Computed values

Task: estimate the PET-MAD-S 1.6 (machine-learned potential) result for Al2InZn2 [I4/mmm].
Answer: G_Hill 17.50 GPa, Young's modulus E in the Hill approximation 48.07 GPa, second-order elastic constant C11 84.07 GPa, second-order elastic constant C12 62.76 GPa, second-order elastic constant C13 39.40 GPa and second-order elastic constant C33 118.8 GPa

Q: What does LDA give for BiCsTe2 [R-3m]?
A: The G_Hill is 16.22 GPa, the Young's modulus E in the Hill approximation is 41.63 GPa, the second-order elastic constant C11 is 52.59 GPa, the second-order elastic constant C12 is 15.28 GPa and the second-order elastic constant C13 is 24.68 GPa.

Q: What does PET-OMat-S (machine-learned potential) give for TiZrGe [P-62m]?
A: The G_Hill is 66.57 GPa, the Young's modulus E in the Hill approximation is 169.9 GPa, the second-order elastic constant C11 is 207.7 GPa, the second-order elastic constant C12 is 81.58 GPa, the second-order elastic constant C13 is 95.32 GPa and the second-order elastic constant C33 is 177.7 GPa.

Q: What does MACE-MPA-0 (machine-learned potential) give for V3TaGe2C2 [P3m1]?
A: The G_Hill is 101.5 GPa, the Young's modulus E in the Hill approximation is 259.1 GPa, the second-order elastic constant C11 is 336.1 GPa, the second-order elastic constant C12 is 120.0 GPa, the second-order elastic constant C13 is 140.4 GPa and the second-order elastic constant C33 is 264.9 GPa.